Computed values

Q: What does r2SCAN on r2SCAN+rVV10 geometries give for a surface Ta atom (bonded to 10 Ta, and to Cl of the adsorbate; level with the adsorbate-free surface's top heavy atom; one of 4 alike) beside intact adsorbed MoCl5 on Ta(110) (clean surface) (surface concentration Γ = 0.81 nm⁻²) (remark: at best metastable, as a reacted form is lower)?
A: The ground-state Bader charge of Ta is 0.02 e and the final-state partial charge on Ta from Bader analysis, including the charge of the core hole is -0.66 e.

Q: What does r2SCAN on r2SCAN+rVV10 geometries give for a Ta atom (bonded to 5 Cl, and to Ge of the surface) of intact adsorbed TaCl5 on clean Ge(100)-p(2×2) surface with asymmetric dimers (surface concentration Γ = 0.78 nm⁻²)?
A: The ground-state Bader charge of Ta is 2.28 e.

Q: What does DFT (r2SCAN) give for Ta on W's site in WN [Pm-3m]?
A: The Bader charge on Ta is 1.83 e, the magnetic moment on the Ta atom is 0 Bohr magnetons, the defect relaxation volume is 1.6 Å³ and the shortest Ta-N interatomic distance is 2.08 Å.